Calculated properties

formula & space group & system & functional & remark & formation energy [eV] \\
\hline
ordered GeS$_{0.5}$Se$_{0.5}$ & - & point defect V$_\text{Ge}$ (q = 0) (next to 2 S and 1 Se) in a sheet, 36-site supercell, all Δμ = 0 relative to the elemental phases & r²SCAN & doubtful: it includes the strain energy of another functional's geometry & 0.53 \\
Ba$_3$CaRu$_2$O$_9$ & P$\bar{3}$m1 & point defect V$_\text{Ba}$ (q = 0) (site 2 of 2), 30-site supercell, all Δμ = 0 relative to the elemental phases & GGA-PBE & doubtful: it includes the strain energy of another functional's geometry & 6.10 \\
GeSb$_2$Te$_4$ & - & point defect Te$_\text{Ge}$ (q = 0) in a sheet, 28-site supercell, all Δμ = 0 relative to the elemental phases & r²SCAN & doubtful: it includes the strain energy of another functional's geometry & 0.78 \\
W$_3$MoS$_4$Se$_4$ & Pmm2 & point defect Se$_\text{W}$ (q = 0) (site 3 of 3), 24-site supercell, all Δμ = 0 relative to the elemental phases & DFT-LDA & doubtful: it includes the strain energy of another functional's geometry & 5.14 \\
ordered Ge$_{0.25}$Si$_{0.75}$ & Pmn2$_1$ & point defect Si$_\text{i}$ (q = 0), +1.5% biaxial (001) strain, 32-atom supercell, Si-rich conditions & vdW-DF-C09 & doubtful: it includes the strain energy of another functional's geometry & 3.63 \\
ordered Ge$_{1.5}$Si$_{1.5}$N$_4$ & C2 & point defect O$_\text{i}$ (q = 0), 28-site supercell, all Δμ = 0 relative to the elemental phases & MACE-MPA-0 (machine-learned potential) & - & 1.48 \\
Hf$_3$Ni$_2$Si$_3$ & Cmcm & point defect Hf$_\text{i}$ (q = 0), 48-site supercell, all Δμ = 0 relative to the elemental phases & DFT-LDA & - & 4.12 \\
Ni$_2$Al$_5$ & P6$_3$/mmc & point defect V$_\text{Ni}$ (q = 0) (9-fold site), 28-atom supercell, Al-rich conditions & GGA-PBE & - & 0.30 \\
zinc-blende InSb & F-43m & neutral In interstitial, 32-atom cell, In-rich & r²SCAN+D3(BJ) & doubtful: it includes the strain energy of another functional's geometry & 1.16 \\
alpha-MoB$_2$ & - & point defect V$_\text{B}$ (q = 0), 24-atom supercell, B-rich conditions & r²SCAN & - & -0.42 \\
ZrMo$_2$ & I4$_1$/amd & point defect V$_\text{Mo}$ (q = 0), -0.8% biaxial (001) strain, 24-atom supercell, Mo-rich conditions & GGA-PBEsol & - & 3.32 \\
zinc blende GaP & F$\bar{4}$3m & point defect P$_\text{Ga}$ (q = 0), 32-atom supercell, P-rich conditions & MACE-MPA-0+D3(BJ) (machine-learned potential) & - & 1.41 \\